Compound; Symmetry; Functional; ΔE(VB1–VB2) [eV]
monoclinic KSr(NH2)3; No. 14; DFT-r2SCAN; 0.00
nitratine (NaNO3); -; DFT-r2SCAN; 0.00
orthorhombic Pb2HgF6; No. 71; DFT-r2SCAN; 0.00
Rb3Pm2DyTe6; C2/m; r²SCAN+rVV10; 0.00
monoclinic Pa2OF8; No. 12; DFT-r2SCAN; 0.05
tetragonal HfP2S6; No. 84; DFT-r2SCAN; 0.00
rhombohedral Sr2Pb7O16; No. 148; DFT-r2SCAN; 0.00
monoclinic ordered Rb0.5Na0.5VO3; No. 15; DFT-r2SCAN; 0.00
hexagonal RbK4CuAs2; No. 194; r²SCAN+rVV10; 0.00
CuAu-I ordered In0.5Ga0.5As; -; r²SCAN+rVV10; 0.00
tetragonal K4Ru2OCl10; No. 139; r²SCAN+rVV10; 0.00
C15H17AgN2O2S; P-1; r²SCAN+rVV10; 0.21
rhombohedral RbAuCl2; No. 166; r²SCAN+rVV10; 0.00
monoclinic Ba2SnS4; No. 11; r²SCAN+rVV10; 0.13
tetragonal PCl5; No. 85; r²SCAN+rVV10; 0.09
BaMo2TeO9; P21; DFT-r2SCAN; 0.03
monoclinic CsTl2PaBr8; No. 10; r²SCAN+rVV10; 0.22
triclinic C10H19N2O5P; No. 2; r²SCAN+rVV10; 0.02
Tl2AgBiF6; C2/m; DFT-r2SCAN; 0.53
monoclinic RaBeSiO4; No. 8; DFT-r2SCAN; 0.04
monoclinic Tl5ScS4; No. 12; r²SCAN+rVV10; 0.26
rhombohedral CaY2ZrO6; No. 146; DFT-r2SCAN; 0.00
monoclinic C10H10Cl2N2O4; No. 14; r²SCAN+rVV10; 0.00
Ca2InS4; P-1; DFT-r2SCAN; 0.00